Computed values

Within DFT (r2SCAN), NbAlPbLaO6 [F-43m, cubic] (biaxial ε∥ = +2%, (111) plane) is found to have a DOS near EF (about ±0.2 eV) of 0.486 states/eV per atom, an E_strained − E_unstrained of 5.500 meV/atom and an average in-plane normal stress (+ tensile, − compressive) of 4.311 GPa. Within DFT (PBEsol), BiAlN2 [R-3m] (at 12 GPa) is found to have a DOS near EF (about ±0.2 eV) of 0.117 states/eV per atom. TaNb2C3 [P-3m1] (on the lattice of TaNb2N3) was studied in DFT (PBEsol), where its DOS near EF (about ±0.2 eV) equals 0.300 states/eV per atom. NbSi4C3Ge2 [P3m1] was studied in optB86b-vdW, where its DOS near EF (about ±0.2 eV) equals 0.317 states/eV per atom. CoFe2Mn [Cmmm, orthorhombic] was studied in SCAN, where its DOS near EF (about ±0.2 eV) equals 0.636 states/eV per atom, its Fermi velocity averaged over the Fermi surface equals 4.246 10⁵ m/s, its electron spin polarization in an energy window around EF equals -1.05 % and its largest single-site spin moment (m_max) equals 2.588 μ_B. Within DFT (PBE), Ag3Rh3Sb2 [P4mm, tetragonal] (at the lattice parameters of Co3Ag3Sb2) is found to have a DOS near EF (about ±0.2 eV) of 0.539 states/eV per atom. Within DFT (r2SCAN), α-Ti is found to have a DOS near EF (about ±0.2 eV) of 0.902 states/eV per atom and a Fermi velocity averaged over the Fermi surface of 3.161 10⁵ m/s. NiCoGeSi [Pmmm, orthorhombic] was studied in rSCAN, where its DOS near EF (about ±0.2 eV) equals 0.534 states/eV per atom and its Fermi velocity averaged over the Fermi surface equals 4.842 10⁵ m/s. Al3CoN [R3m] was studied in DFT (PBEsol), where its DOS near EF (about ±0.2 eV) equals 0.687 states/eV per atom, its electron spin polarization in an energy window around EF equals -26.76 % and its largest single-site spin moment (m_max) equals 0.469 μ_B. Within vdW-DF-cx, Sn4AgAuNi4 [Pm, monoclinic] is found to have a DOS near EF (about ±0.2 eV) of 0.356 states/eV per atom. Al2Zr [Fddd, orthorhombic] was studied in DFT (PBEsol), where its DOS near EF (about ±0.2 eV) equals 0.826 states/eV per atom. Within WC, AlB3N2Sb2 [Pmm2, orthorhombic] is found to have a DOS near EF (about ±0.2 eV) of 0.110 states/eV per atom. Within DFT (PBEsol), SrCaVO4 [I4mm] is found to have a DOS near EF (about ±0.2 eV) of 0.313 states/eV per atom, an electron spin polarization in an energy window around EF of 81.77 % and a largest single-site spin moment (m_max) of 0.585 μ_B. Ag3Zn3Ge2 [Pmm2] was studied in PBE+D3, where its DOS near EF (about ±0.2 eV) equals 0.323 states/eV per atom. Within DFT (PBE), BiInAg [Imm2, orthorhombic] (-1% strain applied along the [010] axis) is found to have a DOS near EF (about ±0.2 eV) of 0.440 states/eV per atom and a Fermi velocity averaged over the Fermi surface of 9.215 10⁵ m/s. Within WC, Au6PdPt [P4/mmm, tetragonal] (biaxial ε∥ = +2.4%, (001) plane) is found to have a DOS near EF (about ±0.2 eV) of 0.404 states/eV per atom.